DFT results

hydroxylated monoclinic HfO2(-111) with terminal and bridging OH densities of 2.3 and 2.3 nm⁻² respectively, band of the Hf-O stretch of OH bonded to Hf (one mode per cell) at the reacting site before the step (O)2HfCl2* + H2O → (O)2HfCl(OH)* + HCl (earlier: HfCl4 binds at O-H and loses Cl as HCl, then the grafted group loses Cl as HCl to another O-H), cell area 1.3 nm² / rev-vdW-DF2 / average interatomic distance in the bonds that stretch 2.002 Å
α-cristobalite SiO2(101) surface with 4.9 OCH3/nm², band of the symmetric C-H stretch of CH3 bonded to O (8 modes per cell), cell area 1.6 nm² / PBEsol / average interatomic distance in the bonds that stretch 1.105 Å
(2×1) Si(001) with H termination everywhere else, band of the antisymmetric Si-H stretch of SiH3 bonded to Ge (2 modes per cell) at the reacting site after the step SiH3CH3(g) → SiH3* + CH3* (at the two atoms of one dimer (bare Ge and bare Ge)), cell area 2.4 nm² / PBEsol (remark: the product may have lower forms) / average interatomic distance in the bonds that stretch 1.499 Å
a-Si2N2O surface (1.7 NH2 nm⁻², 3.4 OH nm⁻², 3.4 NH nm⁻²), band of the O-H stretch of OH bonded to Si (the higher in wavenumber of 2 such; one mode per cell), cell area 1.2 nm² / r2SCAN+rVV10 (remark: one small patch, and a learned potential made the glass) / average interatomic distance in the bonds that stretch 0.963 Å / Cartesian interatomic force constant along the bond 49.6 eV/Å²
β-phase Si3N4 (0001) surface with areal densities of 6.0 NH2/nm² and 6.0 NH/nm², band of the antisymmetric Mo-F stretch of F bonded to Mo (mixed with the motion of the slab's own bonds; the higher in wavenumber of 2 such; 2 modes per cell) at the reacting site after the step N-MoF5* + NH3 → N-MoF4(NH2)* + HF (earlier: MoF6 binds at N-H and loses F as HF; one surface proton had also moved), cell area 1.5 nm² / rev-vdW-DF2 (remark: the product may have lower forms) / average interatomic distance in the bonds that stretch 1.941 Å
clean Si0.25Ge0.75(001)-2×1, band of the symmetric Si-Cl stretch of Cl bonded to Si (mixed with the Si-Si stretch of SiH bonded to two Cl and Si; one mode per cell) at the reacting site after the step SiH2Cl2(g) → SiHCl2* + H* (at the two atoms of one dimer (bare Si and bare Si)), cell area 2.5 nm² / r2SCAN+rVV10 (remark: the product may have lower forms) / average interatomic distance in the bonds that stretch 2.056 Å / Cartesian interatomic force constant along the bond 14.4 eV/Å² / portion of the band attributable to the stated motion 50 %
fluorinated α-Al2O3(0001), with 15.3 bridging F per nm², band of the antisymmetric Al-F stretch of F bonded to two Al (mixed with the skeletal bend at Al bonded to three F and three O; the higher in wavenumber of 2 such; one mode per cell), cell area 1.4 nm² / rev-vdW-DF2 / average interatomic distance in the bonds that stretch 1.820 Å
Ge(100)-(2×1), with one OH and one H on each dimer, and every OH on the same side of the row, band of the Ge-O stretch of OH bonded to Ge (4 modes per cell), 1.3 nm² cell / rev-vdW-DF2 / average interatomic distance in the bonds that stretch 1.823 Å
Si0.5Ge0.5(001)-2×1:H (termination intact outside the reaction site), band of the antisymmetric Si-H stretch of SiH3 bonded to Si (4 modes per cell) at the reacting site after the step Si2H6(g) → SiH3* + SiH3* (at the two atoms of one dimer (bare Si and bare Si)), cell area 2.5 nm² / r2SCAN+rVV10 (remark: the product may have lower forms) / average interatomic distance in the bonds that stretch 1.486 Å / Cartesian interatomic force constant along the bond 16.5 eV/Å²